Simulation summary

crystal; space group; system; method; energy relative to the P3m1 ordering with 6% unlike pairs [meV atom⁻¹]
ordered MoSe₁.₅Te₀.₅; P3m1, No. 156; P3m1 configuration, 24% heteroatomic pairs; SevenNet-0+D3(BJ) (machine-learned potential); -0.001